With HSE06, we obtain for Sn_Bi in bismuth copper oxyselenide (BiCuOSe) (space group P4/nmm, tetragonal) an acceptor ionization energy (-1/0) of 0.00 eV and a (-1/0) acceptor level below the conduction band of 1.13 eV.
With r2SCAN+rVV10 with HSE06 band edges, we obtain for N_S in cadmium sulfide (CdS) (space group P6_3mc, hexagonal) (Wyck. 2b, frac. coords. 1/3 2/3 0.44) a (+2/+3) triple donor level above the valence band of 0.12 eV, a (+2/+3) triple donor level below the conduction band of 2.07 eV, an acceptor ionization energy (-1/0) of 0.71 eV and a (-1/0) acceptor level below the conduction band of 1.48 eV.
With r2SCAN with HSE06 band edges, we obtain for F_S in CuScS2 (space group P3m1, trigonal) (Wyck. 1a, frac. coords. 0 0 0.62) a (0/+1) donor level above the valence band of 1.86 eV and a donor ionization energy (0/+1) of 0.03 eV.
Calculations on Si_S in silicon disulfide (SiS2) (space group P2_1/c, monoclinic) (atomic position 4e: 0.23, 0.61, 0.51) with HSE06 (remark: further charges may be stable) yield a (0/+1) donor level above the valence band of 1.41 eV, a donor ionization energy (0/+1) of 2.67 eV, an acceptor ionization energy (-1/0) of 2.84 eV and a (-1/0) acceptor level below the conduction band of 1.24 eV.